DFT results

At the HSE06 on r2SCAN geometries level, an In atom (neighbours O at 2.08, 2.12, 2.12, 2.16 and 2.39 Å; nearest metal Zn at 3.25 Å; 2.48 Å from the defect) at an O vacancy (charge +1; the missing O was bonded to 1 In, 1 Ga and 1 Zn; nearest metals Ga at 1.9 Å, Zn at 2.3 Å, In at 2.5 Å, Zn at 3.2 Å and In at 3.4 Å) in amorphous InGaZnO4 (remark: a learned potential made the glass; it may ionize in a larger cell; this form is never the stable one in HSE06) shows a Ns↑ − Ns↓ in the atom's PAW sphere of 0.009 electrons, a p component of the local spin magnetization in the PAW sphere of 0.004 electrons and a local d spin magnetization in the PAW sphere of 0.002 electrons.

At the LAK on r2SCAN geometries level, a Zn atom (neighbours O at 1.95, 2.02, 2.02 and 2.11 Å; H at 1.69 Å; nearest metal Zn at 2.95 Å; 1.69 Å from the defect) at interstitial H (charge 0; as H on metal; nearest metals Zn at 1.7 Å, Zn at 1.7 Å, Zn at 2.4 Å, Zn at 2.7 Å and Zn at 2.8 Å) in a-InZnO (In:Zn = 1:5) (remark: a learned potential made the glass; this form is never the stable one in HSE06) shows a Ns↑ − Ns↓ in the atom's PAW sphere of -0.009 electrons, a p component of the local spin magnetization in the PAW sphere of -0.007 electrons and a local d spin magnetization in the PAW sphere of 0.105 electrons.